Simulation summary

[r²SCAN+rVV10] Sn2KCsO3 in No. 5, on the lattice of CsKPb2O3: computed direct band gap = 1.677 eV